DFT results

Q: What does DFT-r2SCAN give for the ScPdNiGa (110) surface in F-43m, no. 216 (film thickness 8.7 Å)?
A: The E_vac − E_F is 3.9 eV.

Q: What does r²SCAN+SOC give for the neutral H interstitial (H_i) in HfTi2N3 in P-1, no. 2 (24-atom supercell, referenced to the pure elements) (remark: doubtful: it includes the strain energy of another functional's geometry)?
A: The E_form is 2.0 eV.

Q: What does rev-vdW-DF2 give for the (11-20) surface of Ca4N2BrI in R-3m (3.7 Å film)?
A: The conduction band minimum below the vacuum level is 2.2 eV.

Q: What does MACE-MPA-0 (machine-learned potential) give for the (010) surface of Cu2V2O7 in Fdd2 (5.1 Å film) (remark: not the ground state)?
A: The surface energy per unit area is 0.2 J/m^2.

Q: What does DFT-PBEsol give for the (110) surface of Ca3ZrPd4 in P4/mmm (12.0 Å film)?
A: The E_vac − E_F is 3.3 eV.

Task: estimate the r²SCAN+rVV10 result for a neutral W vacancy in TaW2MoSe8 in P-6m2 (36-atom cell, from the pure elements).
Answer: E_form 5.1 eV

Q: What does DFT-r2SCAN give for BaMoWO6 in P312?
A: The D_calc is 6.112 g/cc, the mean nearest-neighbour distance is 2.033 Å, the lattice constant a is 5.367 Å, the cell length c is 5.588 Å, the mean separation ⟨d⟩ between tungsten and its 6 closest neighbors is 1.937 Å and the mean separation ⟨d⟩ between molybdenum and its 6 closest neighbors is 2.017 Å.

Q: What does DFT-PBEsol give for Co2LiGe in P4/mmm?
A: The DOS near E_F (about ±0.4 eV) is 0.868 states/eV per atom.